First-principles data

With GGA-PBEsol, we obtain for Co2NiAl3 [P3m1] a lowest zone-centre optic mode frequency (negative when imaginary) of 81.28 cm⁻¹.

Calculations on a Pb-for-Ga substitution (site 2 of 3) in In3Ga3SeTe5 [Cm] (1 of 9 replaced) with HSE06+D3(BJ) (remark: doubtful) yield a substitutional energy of 1.52 eV.

Calculations on LaAuO3 [P21/m] with GGA-PBEsol (remark: doubtful) yield an electron effective mass m* of 1.90 m_0.

Calculations on a Sc-for-Hf substitution (14-fold site) in Hf6BGe2 [P31m] (1 of 18 replaced) with GGA-PBEsol yield a substitutional energy of 0.35 eV.